{"compound": "PuCBr", "space_group": "C2/m", "method": "r²SCAN+rVV10", "bare plasma frequency ω_pl [eV]": 0.54, "RMS Fermi velocity [×10⁵ m/s]": 1.74, "resistivity–mean free path product (ρλ) [×10⁻¹⁶ Ω m²]": 392, "min. plasma freq. [eV]": 0.03, "max. plasma freq. [eV]": 0.90, "ρ × λ (best axis) [×10⁻¹⁶ Ω m²]": 151}
{"compound": "ZrZn2", "space_group": "P6/mmm", "method": "r²SCAN", "bare plasma frequency ω_pl [eV]": 4.44, "RMS Fermi velocity [×10⁵ m/s]": 4.23, "resistivity–mean free path product (ρλ) [×10⁻¹⁶ Ω m²]": 11.3, "min. plasma freq. [eV]": 4.27, "max. plasma freq. [eV]": 4.75, "ρ × λ (best axis) [×10⁻¹⁶ Ω m²]": 9.77}
{"compound": "diniobium carbide", "space_group": "Pnnm", "method": "r²SCAN", "bare plasma frequency ω_pl [eV]": 3.84, "RMS Fermi velocity [×10⁵ m/s]": 4.49, "resistivity–mean free path product (ρλ) [×10⁻¹⁶ Ω m²]": 15.7, "min. plasma freq. [eV]": 3.71, "max. plasma freq. [eV]": 3.93, "ρ × λ (best axis) [×10⁻¹⁶ Ω m²]": 14.6}
{"compound": "Mg6ZnAl2", "space_group": "P-62m", "method": "r²SCAN", "bare plasma frequency ω_pl [eV]": 6.60, "RMS Fermi velocity [×10⁵ m/s]": 8.81, "resistivity–mean free path product (ρλ) [×10⁻¹⁶ Ω m²]": 10.6, "min. plasma freq. [eV]": 5.97, "max. plasma freq. [eV]": 7.72, "ρ × λ (best axis) [×10⁻¹⁶ Ω m²]": 8.30}
{"compound": "YPdAsO", "space_group": "P4/nmm", "method": "r²SCAN", "bare plasma frequency ω_pl [eV]": 4.03, "RMS Fermi velocity [×10⁵ m/s]": 5.31, "resistivity–mean free path product (ρλ) [×10⁻¹⁶ Ω m²]": 16.3, "min. plasma freq. [eV]": 0.63, "max. plasma freq. [eV]": 4.92, "ρ × λ (best axis) [×10⁻¹⁶ Ω m²]": 11.0}
{"compound": "Ca4CuZn", "space_group": "P4/mmm", "method": "r²SCAN", "bare plasma frequency ω_pl [eV]": 4.31, "RMS Fermi velocity [×10⁵ m/s]": 5.27, "resistivity–mean free path product (ρλ) [×10⁻¹⁶ Ω m²]": 15.6, "min. plasma freq. [eV]": 4.19, "max. plasma freq. [eV]": 4.55, "ρ × λ (best axis) [×10⁻¹⁶ Ω m²]": 15.2}
{"compound": "YCoAg", "space_group": "Cmcm", "method": "r²SCAN", "bare plasma frequency ω_pl [eV]": 2.62, "RMS Fermi velocity [×10⁵ m/s]": 2.91, "resistivity–mean free path product (ρλ) [×10⁻¹⁶ Ω m²]": 22.6, "min. plasma freq. [eV]": 2.51, "max. plasma freq. [eV]": 2.78, "ρ × λ (best axis) [×10⁻¹⁶ Ω m²]": 20.9}
{"compound": "La2CuSi3", "space_group": "Fmmm", "method": "r²SCAN", "bare plasma frequency ω_pl [eV]": 2.57, "RMS Fermi velocity [×10⁵ m/s]": 4.22, "resistivity–mean free path product (ρλ) [×10⁻¹⁶ Ω m²]": 33.6, "min. plasma freq. [eV]": 2.46, "max. plasma freq. [eV]": 2.72, "ρ × λ (best axis) [×10⁻¹⁶ Ω m²]": 30.6}